DFT results

Q: What does DFT-PBEsol give for Ca5ScO6 (C2/m)?
A: The ρ(300 K) is 24.9 μΩ·cm.

Q: What does Ziman's formula (on r²SCAN's electron-phonon coupling, with PBEsol's spin-orbit correction) give for Sc₃Hf₂Sb₃ (No. 193)?
A: The temperature coefficient of the phonon-limited resistivity at room temperature (r2SCAN, with any spin-orbit correction) is 0.360 % per K.

Q: What does G₀W₀@r²SCAN give for CaYZn₄ (No. 71)?
A: The hot-electron lifetime at 2 eV (G0W0) is 4.6 fs, the single-shot GW inelastic MFP of excited electrons at 2 eV is 2.4 nm, the single-shot GW inelastic MFP of excited electrons at 5 eV is 0.8 nm, the hot-hole lifetime at 2 eV (G0W0) is 2.6 fs and the G0W0 hole inelastic mean free path at 2 eV is 2.1 nm.

Q: What does BSE on r²SCAN give for alpha-GaPO₄ (No. 152)?
A: The linear dichroism in O K-edge XAS is 0.90 Mb and the BSE depth of the lowest-energy O K-edge XAS peak below the CBM is 1.8 eV.

Task: estimate the DFT-r2SCAN result for Mn₂Co₃Si (No. 65).
Answer: bulk modulus 210 GPa

Task: estimate the DFT-PBEsol result for CsAcNb₂O₇ (No. 123) (temperature: 300).
Answer: PBEsol phonon thermal conductivity in the c direction at room temperature from the Boltzmann transport equation 0.73 W/(m·K)

Q: What does Boltzmann equation in PET-MAD, on a structure that the potential relaxed and DFT didn't give for Lu2Sn2O7 (Fd-3m) (temperature: 300, grain: 20)?
A: The mean phonon thermal conductivity κph at room temperature and 20 nm grain size from the Boltzmann transport equation with a machine-learned interatomic potential is 1.85 W/(m·K).

Q: What does DFT-r2SCAN give for Y₂Se (No. 166)?
A: The signed spin polarisation of the current (majority +, minority −) is 0.00 %, the minimum directional plasma frequency is 2.04 eV, the largest principal value of the plasma frequency tensor is 2.37 eV, the ρλ is 34.9 10⁻¹⁶ Ω m², the minimum ρλ over the transport axes is 34.1 10⁻¹⁶ Ω m² and the ρ0λ along the worst transport axis is 35.3 10⁻¹⁶ Ω m².

Q: What does r²SCAN+rVV10 give for Ag₄TeS₅ (No. 87)?
A: The volume per atom is 19.1 A^3/atom.

Q: What does G₀W₀@r²SCAN (with r²SCAN's spin-orbit coupling added) give for ZrGeO4 (I41/a)?
A: The calculated spin-orbit-corrected G0W0 minimum direct gap is 6.54 eV and the calculated energy difference between the lowest direct and fundamental quasiparticle gaps (G₀W₀ including spin–orbit coupling) is 0.15 eV.

Q: What does DFT-r2SCAN give for the Zr₅Si₃B (112̄0) surface (No. 193)?
A: The E_surf is 2.02 J m⁻².

Q: What does DFT-r2SCAN give for the Mn₅B₆ (101) surface (No. 65)?
A: The WF is 4.81 eV.

Experiment gives BaCu2Te2 (Pnma) a thermal conductivity of 2.3 W/(m K) (300 K, as-prepared, degenerate semiconductor, probably Cu-deficient).
Q: What does Boltzmann equation in PET-MAD, on a structure that the potential relaxed and DFT didn't give for BaCu₂Te₂ (No. 62) (temperature: 300)?
A: The mean LTC at room temperature (phonon Boltzmann equation, machine-learned force field) is 0.66 W/(m·K), the κph at room temperature along the most thermally conductive direction, from the BTE using a machine learning potential (MLP) is 0.82 W/(m·K), the lowest principal lattice thermal conductivity (LTC) at room temperature from a phonon BTE calculation with a machine learning potential (MLP) is 0.53 W/(m·K), the κL anisotropy (max/min) at room temperature from the phonon BTE with an ML potential is 1.55, the directionally averaged lattice thermal conductivity κL of the isotopically pure crystal at room temperature from the phonon BTE with an ML potential is 0.66 W/(m·K) and the phonon ⟨Γ/ω⟩ at room temperature (MLIP, BTE) is 6.23 %.

Q: What does r²SCAN+U give for Tl2TiO3 (Pnma)?
A: The average sound velocity vm is 1.59 km/s, the highest acoustic velocity v_max over all propagation directions is 2.78 km/s, the slowest speed of sound in any crystal direction is 1.17 km/s, the characteristic acoustic impedance of the polycrystalline material is 18.0 MRayl and the amorphous limit of the lattice thermal conductivity at room temperature from the Cahill model is 0.40 W/(m·K).

Q: What does DFT-r2SCAN give for the Ca₂Nb₂O₇ (311) surface (No. 227)?
A: The E_surf is 1.46 J m⁻².

Q: What does DFT-r2SCAN give for the Zr₃Co₈Ga (0001) surface (No. 160)?
A: The E_surf is 1.99 J m⁻².